Simulation summary

[HSE06+rVV10 on r2SCAN+rVV10 geometries] single Ir atom on free-standing monolayer 1H-WSe2 with a single W vacancy (remark: not checked against measurements; leaving the opening costs more): activation energy for penetration of the sheet from its lowest-energy site = 5.11 eV
[RPBE on r2SCAN+rVV10 geometries] single Pd atom on freestanding pristine monolayer InSe (remark: not checked against measurements): activation energy for penetration of the sheet from its lowest-energy site = 1.40 eV
[r2SCAN+rVV10] one Ru atom on free-standing pristine monolayer 1T-PtS2 (remark: not checked against measurements; may not be converged; assumes that the spin changes freely): activation energy for penetration of the sheet from its lowest-energy site = 2.13 eV
[RPBE on r2SCAN+rVV10 geometries] single Ta atom on freestanding 1T-PtS2 monolayer with two S vacancies at nearest sites on opposite faces (remark: not checked against measurements; may not be converged; the empty opening is metastable; a lower state that displaces an atom of the sheet isn't counted): activation energy for penetration of the sheet from its lowest-energy site = 2.05 eV
[HSE06+rVV10 on r2SCAN+rVV10 geometries] single Cr atom on freestanding 1T-TiS2 monolayer with two S vacancies at nearest sites on opposite faces (remark: not checked against measurements; the empty opening is metastable; assumes that the spin changes freely; a lower state that displaces an atom of the sheet isn't counted; a site away from the opening is lower): activation energy for penetration of the sheet from its lowest-energy site = 1.57 eV
[RPBE on r2SCAN+rVV10 geometries] single Ni atom on freestanding 1T-TiS2 monolayer with two S vacancies at nearest sites on opposite faces (remark: not checked against measurements; the empty opening is metastable): activation energy for penetration of the sheet from its lowest-energy site = 1.49 eV
[HSE06+rVV10 on r2SCAN+rVV10 geometries] single Y atom on freestanding pristine monolayer 1H-MoTe2 (remark: not checked against measurements; assumes that the spin changes freely): activation energy for penetration of the sheet from its lowest-energy site = 2.17 eV
[RPBE on r2SCAN+rVV10 geometries] single Ca atom on freestanding pristine monolayer InSe (remark: not checked against measurements; may not be converged): activation energy for penetration of the sheet from its lowest-energy site = 2.74 eV
[r2SCAN+rVV10] lone Mn atom on a substrate-free pristine 1T-PtSe2 single layer (remark: not checked against measurements; may not be converged; assumes that the spin changes freely): activation energy for penetration of the sheet from its lowest-energy site = 1.56 eV
[rev-vdW-DF2 on r2SCAN+rVV10 geometries] lone Ta atom on a substrate-free pristine 1T-SnS2 single layer (remark: not checked against measurements; may not be converged; a lower state that displaces an atom of the sheet isn't counted): activation energy for penetration of the sheet from its lowest-energy site = 3.64 eV
[RPBE on r2SCAN+rVV10 geometries] single Li atom on free-standing monolayer 1H-MoTe2 with a single Mo vacancy (remark: not checked against measurements; assumes that the spin changes freely; leaving the opening costs more): activation energy for penetration of the sheet from its lowest-energy site = 1.16 eV
[rev-vdW-DF2 on r2SCAN+rVV10 geometries] single V atom on freestanding pristine monolayer 1H-WSe2 (remark: not checked against measurements; the top is a crossing of two electronic states; assumes that the spin changes freely; a lower state that displaces an atom of the sheet isn't counted): activation energy for penetration of the sheet from its lowest-energy site = 1.42 eV